{"formula": "reaction Ir(MeCp)(cod)* → Ir(cyclo[C(CH2)CHCHCHCH])(cod)* + H* on Ir(211) precovered with 7.7 NH per nm²", "case": "1.82 nm² cell, cod: 1,5-cyclooctadiene", "xc": "rev-vdW-DF2", "TS C···H distance (bond cleavage) [Å]": 1.92, "magnitude of the imaginary frequency at the transition state in the rigid-slab approximation [cm-1]": 543, "transition-state net Bader charge of the adsorbate [e]": -0.14, "ZPE correction to the forward barrier [eV]": -0.21}
{"formula": "monoclinic zirconia", "case": "substitutional Ag impurity at the Zr site (Ag_Zr), total spin moment of 1 μB in the -2 charge state and 0 μB in the -3 charge state", "xc": "HSE06", "mass-weighted displacement ΔQ between charge states -2 and -3 [amu^½ Å]": 4.84, "max. atomic displacement, -2/-3 [Å]": 0.43}
{"formula": "diffusion of the pair of substitutional As and a vacancy on Si sites along the (011) twin boundary in C54 TiSi2", "case": "axes ordered a < b < c", "xc": "r2SCAN", "remark": "not checked against measurements", "segregation energy relative to the same defect in bulk TiSi2 (negative = favourable) [eV]": -0.58}
{"formula": "LaF3 (0001)", "case": "ligand transfer F* + HCOOH → HCOO* + HF, which hands HCOO to a top La atom (originally bonded to 9 F), cell area 1.33 nm²", "xc": "transition-state theory on ωB97M-V//r2SCAN+rVV10", "remark": "r2SCAN+rVV10 missed its lab check on barriers; a lower path may exist; the products lie above the transition state; the saddle may be that of another motion", "common logarithm of the reaction frequency per free site in s⁻¹ at 350 °C, gas supplied at 1 Torr": 4.3, "log10(k/s⁻¹) from the adsorbed state at 150 °C": 6.6, "log10(k/s⁻¹) from the adsorbed state at 250 °C": 7.7, "log10(k/s⁻¹) from the adsorbed state at 350 °C": 8.4}
{"formula": "Si(100)-(2×1), with one H on each dimer atom", "case": "etch step (*Si)2(*SiH)SiBr + Br2(g) → (*Si)2SiBr2 + *SiHBr (Br2 breaking the Si-Si dimer bond), 1.18 nm² cell", "xc": "HSE06-D3(BJ)//r2SCAN+rVV10", "remark": "r2SCAN+rVV10 missed its lab check on barriers; a lower path may exist; for an etchant aimed at that atom, though a free one may go elsewhere", "activation energy from the adsorbed state [eV]": 0.59, "ΔE‡ measured from the separated reactants [eV]": 0.14, "overall Ea (max. rise from any state to a later state) [eV]": 0.59}
{"formula": "(2×2)-O_hcp/Ru(0001) at θ_O = 0.25", "case": "C atom (bonded to 2 H, C and Zn; C-C 1.52 Å, C-Zn 1.95 Å) of intact adsorbed ZnEt2, 0.57 nm⁻² coverage", "xc": "r2SCAN ΔSCF on r2SCAN+rVV10 geometries", "remark": "its lab check passed, but had no case like this; at best metastable, as a reacted form is lower", "C 1s core-level binding energy relative to EF (calibrated against one experimental peak) [eV]": 283.19}
{"formula": "GaAlAs2 (P-4m2) with Si on 6.25% of the Al sites (6.8×10²⁰ cm⁻³)", "case": "ordered alloy, periodic array of neutral dopants, at the undoped r2SCAN lattice, no spin-orbit coupling", "xc": "r2SCAN", "remark": "not checked against measurements", "position of the Γ conduction-band minimum relative to Ec before doping [eV]": 0.074, "dopant-induced change in the offset of the zone-center conduction valley from the band edge [eV]": -0.030, "Ec(0.94 of Γ→M) − E_CBM in the undoped host [eV]": 0.304, "change on doping of the conduction-band valley energy at 0.94 from Γ to M relative to EC [eV]": 0.002}
{"formula": "solid Mn(C7H11)(CO)3 (C7H11 has SMILES C=C(C)[CH-]C(=C)C)", "case": "molecular crystal in the P21/m structure, primitive cell of 2 formula units", "xc": "rev-vdW-DF2", "remark": "this method missed its lab check on differences between like compounds; this functional's sublimation energies depend on the pseudopotentials", "static sublimation energy without vibrational contributions [kJ mol⁻¹]": 90.9, "ΔH_sub(298 K) [kJ mol⁻¹]": 85.9, "energy required to separate the crystal into isolated molecules frozen at their crystal geometry [kJ mol⁻¹]": 91.8, "ΔE_relax (isolated molecule, crystal geometry → optimized geometry) [kJ mol⁻¹]": -0.9}
{"formula": "amorphous indium zinc oxide with an atomic In:Zn ratio of 1:2", "case": "In atom (neighbours O at 2.09, 2.17, 2.17, 2.20 and 2.22 Å; nearest metal Zn at 2.93 Å), quenched sample no. 7, free of defects", "xc": "HSE06 ΔSCF on r2SCAN geometries", "remark": "not checked against measurements; a learned potential made the glass", "In 3d XPS binding energy shift vs. the mean over In atoms in the defect-free film [eV]": 0.40}
{"formula": "Al2Sc", "sg": "Fd-3m", "case": "interstitial N next to a vacancy of Sc, in a hole beside the vacant site", "xc": "RPBE", "remark": "not checked against measurements", "formation energy relative to that of another arrangement of the same pair [eV]": -0.22, "formation energy relative to the most stable N site in the extreme Al-rich limit, where a native defect has zero formation energy [eV]": 0.82, "formation energy relative to the most stable N site in the extreme Sc-rich limit, where a native defect has zero formation energy [eV]": 2.67, "relative formation energy of N (most stable site = 0) at chemical potentials midway between the two limits [eV]": 1.74}
{"formula": "diamond (carbon)", "case": "Be at a substitutional site neighboring B at a substitutional site (Be_C–B_C), charge -1, atom: B with 3 C at 1.53 Å and 1 Be at 2.02 Å, part of the defect", "xc": "r2SCAN ΔSCF", "remark": "such values missed their lab check, which had only other elements; one k-point can split like atoms by about 0.3 eV; less sure, as charge may have moved towards the hole", "B 1s core-level shift with respect to B_C in the -1 charge state [eV]": 1.49, "B 1s XPS shift due to final-state effects (referenced to boron substituting for carbon in the -1 charge state) [eV]": -0.57}
{"formula": "Ta(NtBu)(NEt2)3 adsorbed on bare β-Ga2O3(010)", "case": "molecularly adsorbed at 0.49 per nm²", "xc": "r2SCAN+rVV10", "remark": "not checked against measurements; the surface is metastable, as it has a lower form", "E_ads (negative for stable adsorption) [eV]": -4.09}